Calculated properties

With transition-state theory on r²SCAN+rVV10, we obtain for the reaction Al-O + CH3OH → Al-OCH3 + H-O of one molecule with one Al-O bond in amorphous phase of LaAlO3 (at one 1.72 Å bond picked for a low transition state, with the attacked Al bonded to 4 O, and the leaving O to 1 Al and 2 La at angles of 103° and 143° to the bond) (remark: not checked against measurements; a learned potential made the glass; other bonds change too; the search is unsure in glasses with a metal; rough, as the saddle's unstable mode wasn't resolved; the attacked bond doesn't fully break; a higher saddle may lie on the way; no tunnelling or back reaction) a log₁₀ of the pseudo-first-order rate constant per bond in s⁻¹, in equilibrium with gas at 1 bar and 400 °C of -2.1 and a log₁₀ of the pseudo-first-order rate constant per bond in s⁻¹, in equilibrium with gas at 1 bar and 900 °C of 0.3.